DFT results

r²SCAN predicts that YAlNb2O8 (yttrium aluminum niobium oxide) in #5 has a mean distance from Y to its 8 nearest neighbours of 2.324 Å and a mean distance from Al to its 8 nearest neighbours of 2.273 Å. r²SCAN predicts that LaYTa2O8 (lanthanum yttrium tantalum oxide) in #5 has a mean distance from Y to its 8 nearest neighbours of 2.396 Å and a mean distance from La to its 8 nearest neighbours of 2.478 Å. r²SCAN gives the La-Y-Sc-Ga compound La3Y5ScGa6 in #22 a mean distance from Y to its 8 nearest neighbours of 3.142 Å.